Calculated properties

When substitutional bismuth on the boron site in c-boron arsenide (lowest-energy structure taken separately for each charge) is calculated with DD-r2SCAN (remark: not checked against measurements), the algebraically smallest eigenvalue of Pij, the elastic dipole tensor, in the 0 charge state (positive if the crystal expands) is 23.4 eV, the second-largest principal component of the elastic dipole tensor for charge state 0 (positive if the defect expands the lattice) is 23.4 eV and the maximum eigenvalue of the elastic dipole tensor Pij for q = 0 (positive = expansive) is 30.6 eV. We ran DFT-r2SCAN on the zinc–vacancy complex (Zn(Ga)–Va(N)) in gallium(III) nitride (lowest-energy structure taken separately for each charge) (remark: not checked against measurements) and found that its algebraically smallest eigenvalue of Pij, the elastic dipole tensor, in the 0 charge state (positive if the crystal expands) is -2.3 eV, its second-largest principal component of the elastic dipole tensor for charge state 0 (positive if the defect expands the lattice) is -2.3 eV and its maximum eigenvalue of the elastic dipole tensor Pij for q = 0 (positive = expansive) is -1.1 eV. When the gallium–oxygen complex (Ga(In)–O(i)) in bixbyite indium sesquioxide (Ia-3, No. 206) (lowest-energy structure taken separately for each charge) is calculated with DFT-r2SCAN (remark: not checked against measurements), the minimum eigenvalue of the elastic dipole tensor P(q = +2), electron chemical potential at the VBM (positive for a defect that expands the host) is 2.3 eV, the second-largest principal value of the elastic dipole tensor Pij at q = +2 with the Fermi level at the valence band edge (positive sign for expansion) is 4.5 eV and the highest elastic dipole principal value for the defect with charge +2, Fermi level at the top of the valence band (expansion positive) is 13.9 eV. When the sulfur–fluorine complex (S(Ge)–F(i)) in germanium (lowest-energy structure taken separately for each charge) is calculated with DFT-r2SCAN, the minimum eigenvalue of the elastic dipole tensor P(q = -1), electron chemical potential at the VBM (positive for a defect that expands the host) is -1.2 eV, the second-largest principal value of the elastic dipole tensor Pij at q = -1 with the Fermi level at the valence band edge (positive sign for expansion) is 7.5 eV and the highest elastic dipole principal value for the defect with charge -1, Fermi level at the top of the valence band (expansion positive) is 11.0 eV. We ran DFT-HSE06 on the lithium–vacancy complex (Li(Be)–Va(O)) in bromellite (beryllia) (lowest-energy structure taken separately for each charge) (remark: not checked against measurements) and found that its minimum eigenvalue of the elastic dipole tensor P(q = -1), electron chemical potential at the VBM (positive for a defect that expands the host) is -1.8 eV, its second-largest principal value of the elastic dipole tensor Pij at q = -1 with the Fermi level at the valence band edge (positive sign for expansion) is 5.3 eV and its highest elastic dipole principal value for the defect with charge -1, Fermi level at the top of the valence band (expansion positive) is 6.7 eV. When a selenium–zinc divacancy (Va(Se)–Va(Zn)) in zinc(II) selenide (lowest-energy structure taken separately for each charge) is calculated with DFT-r2SCAN (remark: not checked against measurements), the algebraically smallest eigenvalue of Pij, the elastic dipole tensor, in the 0 charge state (positive if the crystal expands) is -0.8 eV, the second-largest principal component of the elastic dipole tensor for charge state 0 (positive if the defect expands the lattice) is 1.6 eV and the maximum eigenvalue of the elastic dipole tensor Pij for q = 0 (positive = expansive) is 1.6 eV. When the titanium–lithium complex (Ti(Hf)–Li(i)) in monoclinic hafnium dioxide (P2_1/c, No. 14) (lowest-energy structure taken separately for each charge) is calculated with DFT-r2SCAN (remark: not checked against measurements), the minimum eigenvalue of the elastic dipole tensor P(q = +1), electron chemical potential at the VBM (positive for a defect that expands the host) is -10.0 eV, the second-largest principal value of the elastic dipole tensor Pij at q = +1 with the Fermi level at the valence band edge (positive sign for expansion) is -1.6 eV and the highest elastic dipole principal value for the defect with charge +1, Fermi level at the top of the valence band (expansion positive) is 1.1 eV. When N on O's site next to interstitial Zn in wurtzite ZnO (P63mc) (in its lowest form at each charge) is calculated with DFT-HSE06 (remark: not checked against measurements), the minimum eigenvalue of the elastic dipole tensor P(q = +2), electron chemical potential at the VBM (positive for a defect that expands the host) is 13.1 eV, the second-largest principal value of the elastic dipole tensor Pij at q = +2 with the Fermi level at the valence band edge (positive sign for expansion) is 15.7 eV and the highest elastic dipole principal value for the defect with charge +2, Fermi level at the top of the valence band (expansion positive) is 17.8 eV. When Zn on Al's site next to a vacancy of Al in wurtzite AlN (P63mc) (in its lowest form at each charge) is calculated with DFT-HSE06 (remark: the pair may not be bound; not checked against measurements), the minimum eigenvalue of the elastic dipole tensor P(q = -2), electron chemical potential at the VBM (positive for a defect that expands the host) is -2.6 eV, the second-largest principal value of the elastic dipole tensor Pij at q = -2 with the Fermi level at the valence band edge (positive sign for expansion) is 18.8 eV and the highest elastic dipole principal value for the defect with charge -2, Fermi level at the top of the valence band (expansion positive) is 22.0 eV. We ran DFT-HSE06 on the carbon–zinc complex (C(Si)–Zn(Si)) in silicon (lowest-energy structure taken separately for each charge) and found that its minimum eigenvalue of the elastic dipole tensor P(q = -1), electron chemical potential at the VBM (positive for a defect that expands the host) is -18.9 eV, its second-largest principal value of the elastic dipole tensor Pij at q = -1 with the Fermi level at the valence band edge (positive sign for expansion) is -12.2 eV and its highest elastic dipole principal value for the defect with charge -1, Fermi level at the top of the valence band (expansion positive) is -8.6 eV. We ran DFT-HSE06 on the sulfur–vacancy complex (S(O)–Va(O)) in zircon-type hafnium orthosilicate (in the energetically most favorable arrangement on its migration route) (remark: not checked against measurements) and found that its minimum eigenvalue of the elastic dipole tensor P(q = +2), electron chemical potential at the VBM (positive for a defect that expands the host) is 4.1 eV, its second-largest principal value of the elastic dipole tensor Pij at q = +2 with the Fermi level at the valence band edge (positive sign for expansion) is 13.1 eV and its highest elastic dipole principal value for the defect with charge +2, Fermi level at the top of the valence band (expansion positive) is 21.9 eV. When the germanium–zirconium complex (Ge(Y)–Zr(Y)) in bixbyite yttrium(III) oxide (lowest-energy structure taken separately for each charge) is calculated with DFT-HSE06 (remark: not checked against measurements), the algebraically smallest eigenvalue of Pij, the elastic dipole tensor, in the 0 charge state (positive if the crystal expands) is -7.3 eV, the second-largest principal component of the elastic dipole tensor for charge state 0 (positive if the defect expands the lattice) is -1.1 eV and the maximum eigenvalue of the elastic dipole tensor Pij for q = 0 (positive = expansive) is -0.1 eV. When the arsenic–sulfur complex (As(Si)–S(O)) in alpha-quartz silicon dioxide (P3_221, No. 154) (lowest-energy structure taken separately for each charge) is calculated with DFT-HSE06 (remark: not checked against measurements), the minimum eigenvalue of the elastic dipole tensor P(q = -1), electron chemical potential at the VBM (positive for a defect that expands the host) is 1.2 eV, the second-largest principal value of the elastic dipole tensor Pij at q = -1 with the Fermi level at the valence band edge (positive sign for expansion) is 4.9 eV and the highest elastic dipole principal value for the defect with charge -1, Fermi level at the top of the valence band (expansion positive) is 12.6 eV. We ran DFT-r2SCAN on La on Hf's site next to Y on Zr's site in HfZrO4 (Pc) (an ordered alloy, in its lowest form at each charge) (remark: not checked against measurements) and found that its algebraically smallest eigenvalue of Pij, the elastic dipole tensor, in the 0 charge state (positive if the crystal expands) is 23.0 eV, its second-largest principal component of the elastic dipole tensor for charge state 0 (positive if the defect expands the lattice) is 27.3 eV and its maximum eigenvalue of the elastic dipole tensor Pij for q = 0 (positive = expansive) is 33.9 eV. When the zinc–hydrogen complex (Zn(Ga)–H(i)) in CuAu-I ordered In0.5Ga0.5As (P-4m2, No. 115) (ordered phase of the alloy, minimum-energy defect configuration at each q) is calculated with DFT-r2SCAN (remark: not checked against measurements), the algebraically smallest eigenvalue of Pij, the elastic dipole tensor, in the 0 charge state (positive if the crystal expands) is 3.2 eV, the second-largest principal component of the elastic dipole tensor for charge state 0 (positive if the defect expands the lattice) is 3.3 eV and the maximum eigenvalue of the elastic dipole tensor Pij for q = 0 (positive = expansive) is 6.3 eV. When calcium at an interstitial site in zircon-type ZrSiO4 (in the energetically most favorable arrangement on its migration route) is calculated with DFT-r2SCAN (remark: not checked against measurements), the minimum eigenvalue of the elastic dipole tensor P(q = +2), electron chemical potential at the VBM (positive for a defect that expands the host) is 9.4 eV, the second-largest principal value of the elastic dipole tensor Pij at q = +2 with the Fermi level at the valence band edge (positive sign for expansion) is 24.4 eV and the highest elastic dipole principal value for the defect with charge +2, Fermi level at the top of the valence band (expansion positive) is 30.2 eV. When substitutional chromium on the aluminum site in rhombohedral lanthanum aluminum oxide (lowest-energy structure taken separately for each charge) is calculated with DD-r2SCAN (remark: rough, as the host's stress is far from linear; the supercell may bias an open shell's anisotropy; not checked against measurements), the minimum eigenvalue of the elastic dipole tensor P(q = +1), electron chemical potential at the VBM (positive for a defect that expands the host) is 1.2 eV, the second-largest principal value of the elastic dipole tensor Pij at q = +1 with the Fermi level at the valence band edge (positive sign for expansion) is 2.5 eV and the highest elastic dipole principal value for the defect with charge +1, Fermi level at the top of the valence band (expansion positive) is 3.7 eV. We ran DFT-r2SCAN on the beryllium–phosphorus complex (Be(Si)–P(C)) in 4H-silicon carbide (lowest-energy structure taken separately for each charge) (remark: not checked against measurements) and found that its minimum eigenvalue of the elastic dipole tensor P(q = -1), electron chemical potential at the VBM (positive for a defect that expands the host) is 11.1 eV, its second-largest principal value of the elastic dipole tensor Pij at q = -1 with the Fermi level at the valence band edge (positive sign for expansion) is 12.2 eV and its highest elastic dipole principal value for the defect with charge -1, Fermi level at the top of the valence band (expansion positive) is 16.3 eV. We ran DD-r2SCAN on the carbon–calcium complex (C(O)–Ca(Zr)) in monoclinic zirconium oxide (P2_1/c, No. 14) (lowest-energy structure taken separately for each charge) (remark: not checked against measurements) and found that its minimum eigenvalue of the elastic dipole tensor P(q = +4), electron chemical potential at the VBM (positive for a defect that expands the host) is 15.3 eV, its second-largest principal value of the elastic dipole tensor Pij at q = +4 with the Fermi level at the valence band edge (positive sign for expansion) is 19.1 eV and its highest elastic dipole principal value for the defect with charge +4, Fermi level at the top of the valence band (expansion positive) is 24.9 eV. When Be on Ti's site in rock-salt TiN (Fm-3m) is calculated with DFT-PBEsol (remark: not checked against measurements), the algebraically smallest eigenvalue of Pij, the elastic dipole tensor (positive if the crystal expands) is -6.6 eV, the intermediate eigenvalue of the elastic dipole tensor (positive for lattice expansion) is -6.6 eV and the elastic dipole tensor, max. principal value (> 0 for expansion) is -4.2 eV. We ran DD-r2SCAN on substitutional gold on the germanium site in argutite (germanium oxide) (lowest-energy structure taken separately for each charge) (remark: not checked against measurements) and found that its minimum eigenvalue of the elastic dipole tensor P(q = +1), electron chemical potential at the VBM (positive for a defect that expands the host) is 6.5 eV, its second-largest principal value of the elastic dipole tensor Pij at q = +1 with the Fermi level at the valence band edge (positive sign for expansion) is 9.7 eV and its highest elastic dipole principal value for the defect with charge +1, Fermi level at the top of the valence band (expansion positive) is 15.2 eV. When the silicon–vacancy complex (Si(As)–Va(Ga)) in gallium(III) arsenide (lowest-energy structure taken separately for each charge) is calculated with DFT-HSE06, the minimum eigenvalue of the elastic dipole tensor P(q = -2), electron chemical potential at the VBM (positive for a defect that expands the host) is -13.1 eV, the second-largest principal value of the elastic dipole tensor Pij at q = -2 with the Fermi level at the valence band edge (positive sign for expansion) is -2.6 eV and the highest elastic dipole principal value for the defect with charge -2, Fermi level at the top of the valence band (expansion positive) is -2.6 eV. When Si on Zn's site next to a vacancy of Zn in zinc-blende ZnS (F-43m) (in the lowest form on its migration path) is calculated with DFT-HSE06 (remark: not checked against measurements), the algebraically smallest eigenvalue of Pij, the elastic dipole tensor, in the 0 charge state (positive if the crystal expands) is -4.5 eV, the second-largest principal component of the elastic dipole tensor for charge state 0 (positive if the defect expands the lattice) is -4.5 eV and the maximum eigenvalue of the elastic dipole tensor Pij for q = 0 (positive = expansive) is -2.5 eV. We ran DFT-r2SCAN on the zinc–lithium complex (Zn(Ga)–Li(i)) in monoclinic gallia (lowest-energy structure taken separately for each charge) (remark: the supercell may bias an open shell's anisotropy; not checked against measurements) and found that its minimum eigenvalue of the elastic dipole tensor P(q = +1), electron chemical potential at the VBM (positive for a defect that expands the host) is 1.9 eV, its second-largest principal value of the elastic dipole tensor Pij at q = +1 with the Fermi level at the valence band edge (positive sign for expansion) is 8.3 eV and its highest elastic dipole principal value for the defect with charge +1, Fermi level at the top of the valence band (expansion positive) is 15.4 eV.